Calculated properties

WMoGe2Si2 [P4mm, tetragonal], point defect Mn_W, 1 of 4 replaced
functional: AM05
remark: doubtful: it includes the strain energy of another functional's geometry
substitution energy E_sub: 0.36 eV

MnCoPdNi (110) [Pmm2, orthorhombic], 8.5 Å slab
functional: DFT-PBEsol
magnetic moment: 1.61 Bohr magnetons per atom

chalcopyrite CuGaS2 [I-42d], (110) surface, 3.8 Å film
functional: DFT-PBE
ionization energy: 5.78 eV

Ti3Se4 [P63/m], (0001) surface, 5.3 Å film
functional: SevenNet-l3i5 (machine-learned potential)
surface energy σ: 0.69 J/m2

β-silicon carbide (110), 6.2 Å layer with hydrogen surface passivation
functional: DFT-PBE
conduction band minimum below the vacuum level: 2.70 eV

lanthanum yttrium oxide (LaYO3) [R32, rhombohedral], point defect Sr_Y, 1 of 6 replaced
functional: vdW-DF-C09
remark: doubtful: it includes the strain energy of another functional's geometry
substitution energy E_sub: 3.78 eV

ZnCdHg2S4 [P-42m, tetragonal]
functional: DFT-r2SCAN
highest Γ-point phonon frequency of the simulation cell: 297.1 cm⁻¹
alloy formation enthalpy from the P-43m parent compounds CdHg3S4 and Zn3CdS4: 4.994 meV/atom

calcium diazenide (CaN2) [I4/mmm, tetragonal], point defect C_N, 1 of 16 replaced
functional: DFT-r2SCAN
substitution energy E_sub: -0.02 eV

YNi2Ge2 (100) [I4/mmm, tetragonal], 6.1 Å slab
functional: DFT-PBE
mean nearest-neighbour (NN) spacing: 2.447 Å
slab thickness d between the centres of the outermost atoms: 4.458 Å
smallest interatomic separation: 2.266 Å

MoSeTe [P-3m1, trigonal], nanosheet, 1L
functional: GLLB-SC
computed energy gap: 1.97 eV

AlB2-type molybdenum diboride (11-20), 6.0 Å slab
functional: vdW-DF-cx
N(E) within ~0.2 eV of EF: 0.517 states/eV per atom

Al6As2PSb3 [P31m, trigonal]
functional: DFT-PBE
remark: doubtful: the gap is so narrow that the bands may be inverted
CBM effective mass: 0.11 mₑ

MnAuZn2 (110) [P4/mmm, tetragonal], 7.8 Å slab
functional: DFT-PBEsol
magnetic moment: 0.80 Bohr magnetons per atom

RuIn3 (001) [P42/mnm, tetragonal], 3.6 Å slab
functional: DFT-r2SCAN
mean nearest-neighbour (NN) spacing: 2.695 Å
slab thickness d between the centres of the outermost atoms: 3.785 Å
smallest interatomic separation: 2.347 Å

Al3V2As3 [R32, rhombohedral], point defect Mg_Al, Mg doping level: 16.7%
functional: DFT-PBEsol
N(E) within ~0.4 eV of EF: 0.614 states/eV per atom
near-EF spin polarization: -4.02 %
total spin moment per cell: 5.098 μ_B
maximum spin magnetic moment on a single atom: 1.271 μ_B

MnCoP (010) [Pnma, orthorhombic], 5.1 Å slab
functional: DFT-PBEsol
magnetic moment: 1.00 Bohr magnetons per atom

LaFe2Ge2 (101) [I4/mmm, tetragonal], 3.8 Å slab
functional: DFT-r2SCAN
remark: doubtful: it includes the strain energy of another functional's geometry
surface energy σ: 1.62 J/m2

Hf4CN3 [Cmmm, orthorhombic]
functional: DFT-r2SCAN
cell length a: 6.426 Å
unit-cell parameter b: 9.082 Å
unit-cell parameter c: 3.214 Å

Ga5AlAs6 [P3m1, trigonal], point defect Zn_Ga (site 2 of 5), 1 of 15 replaced
functional: PET-OMat-S+D3(BJ) (machine-learned potential)
substitution energy E_sub: 0.51 eV

GaAl3PSb3 (010) [Cm, monoclinic], 10.6 Å slab
functional: DFT-r2SCAN
ionization energy: 5.11 eV

KLiBi2O6 [R32, rhombohedral]
functional: AM05
remark: doubtful: the cell and its end members may not have kept one structure
alloy formation enthalpy from the R-3c parent compounds LiBiO3 and KBiO3: 65.48 meV/atom

CdZnSeTe [R3m, rhombohedral], point defect Cu_Cd, 1 of 7 replaced
functional: SevenNet-0 (machine-learned potential)
substitution energy E_sub: 0.97 eV

ZrMoN2 [P3m1, trigonal], point defect Ti_Zr, 1 of 9 replaced
functional: DFT-PBEsol
N(E) within ~0.4 eV of EF: 0.523 states/eV per atom

L12 NiPt3 [Pm-3m], neutral O interstitial, 32-atom cell, Pt-rich
functional: DFT-r2SCAN
remark: doubtful: it includes the strain energy of another functional's geometry
defect formation enthalpy ΔHf: 2.45 eV